DFT results

Within HSE06, the (110) surface of Sc2NiGa (P4/mmm) (9.1 Å film) is found to have a computed electronic band gap of 0.00 eV.